First-principles data

MgPb2SnSe4 (C2/m), at 3 GPa by rMS-RPBEl -> calculated band gap 0.32 eV
RuIn2 (Fddd) by HSE -> calculated band gap 0.00 eV
tetragonal Ga2NAs (P-4m2, no. 115) by r2SCANh (remark: doubtful: the k-mesh, or the interpolation on it, may be too coarse) -> calculated band gap 0.23 eV
vacancy-ordered double perovskite cesium hafnium bromide (Fm-3m, no. 225) by HSE -> calculated band gap 4.51 eV
HP3-silicon disulfide, biaxially strained by +1.6% in the (110) plane, cell otherwise fixed by HSE -> calculated band gap 4.33 eV
monoclinic CsNaH4N2 (Pm, no. 6) by HSE -> calculated band gap 2.81 eV
monoclinic ordered FeAl1.5Ga0.5 (C2, no. 5), +0.5% (001) biaxial strain by GGA-PBEsol -> calculated band gap 0.18 eV
tetragonal ScZrP2 (P4/mmm, no. 123) by HSE -> calculated band gap 0.00 eV